{"formula": "TiNb3O6", "sg": "R-3, #148", "case": "(10-11) surface", "xc": "r²SCAN", "E_ads (CO, metal/metalloid ion site) [eV]": -0.64}
{"formula": "Ruddlesden-Popper strontium orthotitanate", "sg": "I4/mmm, #139", "case": "(001) surface", "xc": "r²SCAN", "E_ads (CO, metal/metalloid ion site) [eV]": -0.29}
{"formula": "BaMnTeO6", "sg": "P312", "case": "(11-22) surface, on: cation", "xc": "r²SCAN", "E_ads (CO, metal/metalloid ion site) [eV]": -0.48}
{"formula": "low-temperature trivanadium pentoxide", "case": "(001) surface", "xc": "r2SCAN+U", "E_ads (CO, metal/metalloid ion site) [eV]": -0.75}